Simulation summary

r2SCAN meta-GGA predicts that BaEu2PdO5 (space group P4/mbm) has a ρ of 7.97 g/cm³, a signed distance to the hull of all other phases (positive above) of -9 meV/atom and a cohesive energy per atom of 5.31 eV atom⁻¹.

r2SCAN+D4 gives H2IClO5 (space group Cm) a ρ of 3.04 g/cm³ and a signed distance to the hull of all other phases (positive above) of 240 meV/atom.

r2SCAN+rVV10 gives Ta2SrF12 (space group P2/m) a net magnetic moment μ of 0.00 Bohr magnetons per atom.

HSE06 hybrid DFT gives Fe2MnCoO6 (space group R3) a formation energy per atom of -1.67 eV atom⁻¹.